{"formula": "Ga2AlP3", "sg": "P3m1", "xc": "r2SCAN+D4", "theoretical band gap [eV]": 1.86}
{"formula": "Cs2LiSbI6", "sg": "Fm-3m, no. 225", "case": "under 6 GPa pressure", "xc": "DFT (PBEsol)", "theoretical band gap [eV]": 1.41}